Computed values

Sr2BN2Br in R-3m, -3% biaxial strain in the (0001) plane, other dimensions held by DFT (PBEsol) (remark: doubtful) -> orientationally averaged effective hole mass (harmonic average) 2.827 mₑ
HAlO2 in Pa-3 by DFT (PBE) -> orientationally averaged effective hole mass (harmonic average) 1.097 mₑ
CsRbGe2Br6 in Pm by r2SCAN meta-GGA -> orientationally averaged effective hole mass (harmonic average) 2.985 mₑ
K4SrSe2F2 in P4/mmm by PBE+D3(BJ) -> orientationally averaged effective hole mass (harmonic average) 2.347 mₑ
ordered Sn0.25Si0.75S2 in C2, under +5.4% shear between [010] and [001] by r2SCAN meta-GGA (remark: doubtful) -> orientationally averaged effective hole mass (harmonic average) 0.960 mₑ
YSc2In2N5 in Immm, +1.6% biaxial strain in the (001) plane, other dimensions held by DFT (PBE) (remark: doubtful) -> orientationally averaged effective hole mass (harmonic average) 0.329 mₑ
CdMgV2O7 in C2 by DFT (PBEsol) (remark: doubtful) -> orientationally averaged effective hole mass (harmonic average) 2.311 mₑ
ordered GeS0.5Se0.5 in P2_1/m, -0.75% strain applied along the [010] axis by DFT-LDA -> orientationally averaged effective hole mass (harmonic average) 0.366 mₑ, strain energy 0.289 meV atom⁻¹, tension-positive uniaxial stress -0.558 GPa
GeSiN2O in P2_1, (001) plane strained biaxially by -2.4% by DFT-LDA -> orientationally averaged effective hole mass (harmonic average) 1.624 mₑ, strain energy 11.65 meV atom⁻¹, average in-plane normal stress (+ tensile, − compressive) -5.946 GPa
Y2GeSiO7 in Cm, +2% strain along [001], no Poisson relaxation by WC (remark: doubtful) -> orientationally averaged effective hole mass (harmonic average) 3.368 mₑ
BaSrZr2O6 in Pmm2, -3% uniaxial strain along [001] by DFT-LDA (remark: doubtful) -> orientationally averaged effective hole mass (harmonic average) 1.201 mₑ
orthorhombic NaH2N, +1.5% strain applied along the [001] axis by DFT (PBEsol) (remark: doubtful) -> orientationally averaged effective hole mass (harmonic average) 2.225 mₑ
Mg3F2Br4 in I4/mmm by RPBE -> orientationally averaged effective hole mass (harmonic average) 1.597 mₑ
CuGaPCl in I2_12_12_1 by DFT (PBE) -> orientationally averaged effective hole mass (harmonic average) 0.568 mₑ
Ca3HfTiO7 in I4mm by r2SCAN meta-GGA -> orientationally averaged effective hole mass (harmonic average) 1.355 mₑ
W2Mo2S3Se5 in Cm, (100) plane strained biaxially by +1% by PBE+D3(BJ) -> orientationally averaged effective hole mass (harmonic average) 0.772 mₑ, strain energy 2.707 meV atom⁻¹, average in-plane normal stress (+ tensile, − compressive) 2.396 GPa
Zn4S3Se in P3m1 by r2SCAN meta-GGA -> orientationally averaged effective hole mass (harmonic average) 0.425 mₑ
ordered Mg0.5Hg0.5S in R3m by DFT (PBEsol) -> orientationally averaged effective hole mass (harmonic average) 0.265 mₑ, arithmetic mean of the Voigt and Reuss shear moduli 16.52 GPa, Hill Young's modulus EH 45.30 GPa, single-crystal elastic constant C11 88.96 GPa, single-crystal elastic constant C12 49.70 GPa
W2Mo2S7Se in P3m1, (0001) plane strained biaxially by -1% by PBE+D3(BJ) -> orientationally averaged effective hole mass (harmonic average) 0.908 mₑ, strain energy 3.471 meV atom⁻¹, average in-plane normal stress (+ tensile, − compressive) -2.992 GPa
Sr4SeS3 in Pm-3m by DFT (PBEsol) -> orientationally averaged effective hole mass (harmonic average) 0.462 mₑ, arithmetic mean of the Voigt and Reuss shear moduli 33.08 GPa, Hill Young's modulus EH 81.59 GPa, single-crystal elastic constant C11 118.4 GPa, single-crystal elastic constant C12 17.28 GPa
Ca3O2Se in P-3m1 by r2SCAN meta-GGA -> orientationally averaged effective hole mass (harmonic average) 0.566 mₑ
Na2NbBiO6 in R-3 by mBJ -> orientationally averaged effective hole mass (harmonic average) 4.275 mₑ
WMoO6 in P4cc, -2.25% biaxial strain in the (001) plane, other dimensions held by DFT (PBEsol) (remark: doubtful) -> orientationally averaged effective hole mass (harmonic average) 1.126 mₑ
Sc2AlGaO6 in R3, +2.4% biaxial strain in the (0001) plane by DFT-LDA -> orientationally averaged effective hole mass (harmonic average) 0.958 mₑ
Li2ZrWO6 in R3, (0001) biaxial strain, ε∥ = -4.5%, ε⊥ = 0 by DFT (PBE) -> orientationally averaged effective hole mass (harmonic average) 1.849 mₑ, strain energy 41.45 meV atom⁻¹, average in-plane normal stress (+ tensile, − compressive) -14.20 GPa
cubic barium zirconate, (001) plane strained biaxially by +3% by DFT (PBE) (remark: doubtful) -> orientationally averaged effective hole mass (harmonic average) 1.287 mₑ
ordered CdSe0.25Te0.75 in Cm, (100) plane strained biaxially by -2.4% by mBJ -> orientationally averaged effective hole mass (harmonic average) 0.366 mₑ
InGaSSe in R3m, +3% strain along [11-20], no Poisson relaxation by PBE+D3(BJ) -> orientationally averaged effective hole mass (harmonic average) 0.201 mₑ, strain energy 5.345 meV atom⁻¹, tension-positive uniaxial stress 2.300 GPa
SnCdSe2, two-dimensional structure, using the SnHgSe2 cell parameters by DFT-LDA -> orientationally averaged effective hole mass (harmonic average) 0.639 mₑ
Tl5RbCl5Br in Pmmm, (001) biaxial strain, ε∥ = -2.4%, ε⊥ = 0 by DFT (PBE) -> orientationally averaged effective hole mass (harmonic average) 0.460 mₑ, strain energy 5.276 meV atom⁻¹, average in-plane normal stress (+ tensile, − compressive) -1.040 GPa
scandium tantalate in P2_1, +1% strain along [100], no Poisson relaxation by DFT (PBE) (remark: doubtful) -> orientationally averaged effective hole mass (harmonic average) 3.106 mₑ
AlGa2N3 in Cc, -1.5% uniaxial strain along [100] by DFT (PBEsol) -> orientationally averaged effective hole mass (harmonic average) 0.509 mₑ, strain energy 2.299 meV atom⁻¹, tension-positive uniaxial stress -4.298 GPa